DFT results

crystal, symmetry, theory, result
Ba2Pd3AgGe4, P-4m2, r²SCAN, NN Pd–Ge separation 2.59 angstrom; NN Ag–Ge separation 2.63 angstrom; NN Ba–Ge separation 3.42 angstrom
cubic Na6MgBr6Cl2, Fm-3m, r2SCAN+rVV10, NN Mg–Br separation 2.70 angstrom; NN Na–Cl separation 2.88 angstrom
hexagonal potassium antimonide, -, r2SCAN+rVV10, NN K–Sb separation 3.48 angstrom
monoclinic Y2CuP2O, C2/m, r²SCAN, NN Y–O separation 2.22 angstrom; d_NN(P–P) 2.24 angstrom; NN Cu–P separation 2.29 angstrom
cubic ordered Ta0.5Nb0.5, Fd-3m, r²SCAN, NN Ta–Nb separation 2.86 angstrom
orthorhombic Cu3I2Cl, Imm2, r2SCAN+rVV10, NN Cu–Cl separation 2.32 angstrom; NN Cu–I separation 2.58 angstrom
triclinic NaPu2Cl8, P-1, r2SCAN+U, NN Pu–Cl separation 2.56 angstrom; NN Na–Cl separation 2.67 angstrom
HfCd2In, P4/mmm, r²SCAN, d_NN(Cd–Cd) 3.05 angstrom; NN Hf–In separation 3.05 angstrom
monoclinic NbPd2Pt4, C2/m, r²SCAN, d_NN(Pd–Pd) 2.73 angstrom; NN Pd–Pt separation 2.76 angstrom; NN Nb–Pt separation 2.77 angstrom
monoclinic Tl3BiSc2S6, C2/m, r²SCAN, NN Sc–S separation 2.61 angstrom; NN Bi–S separation 2.79 angstrom; NN Tl–S separation 3.12 angstrom
orthorhombic C2H6ClN5, P212121, r2SCAN+rVV10, NN H–N separation 1.02 angstrom; NN C–H separation 1.08 angstrom; d_NN(N–N) 1.31 angstrom; NN H–Cl separation 2.26 angstrom
tetragonal KLi2PS4, I-42m, r²SCAN, NN P–S separation 2.05 angstrom; NN Li–S separation 2.53 angstrom; NN K–S separation 3.14 angstrom
orthorhombic LaPdIn2, Cmcm, r²SCAN, NN Pd–In separation 2.81 angstrom; NN La–Pd separation 3.07 angstrom
cubic Mo6PtGa, Pm-3, r²SCAN, d_NN(Mo–Mo) 2.43 angstrom; NN Mo–Ga separation 2.76 angstrom; NN Mo–Pt separation 2.79 angstrom
orthorhombic HfZrPt, Pnma, r²SCAN, NN Hf–Pt separation 2.68 angstrom; NN Zr–Pt separation 2.74 angstrom
triclinic C11H11CdN3O8, P-1, r2SCAN+rVV10, d_NN(C–C) 1.37 angstrom; NN Cd–N separation 2.23 angstrom